DFT results

Bi$_2$NPSr$_6$ (space group P2$_1$/c) by r²SCAN+rVV10 shifted to the HSE06 gap → calculated absorption edge offset above E$_g$ 0.10 eV, direct absorption onset at α = 10 μm⁻¹ 2.09 eV, direct-transition absorption coefficient α(589 nm) 10 per μm, maximum theoretical PV efficiency for a 0.5-micrometer-thick absorber (direct absorption only) 29.5 %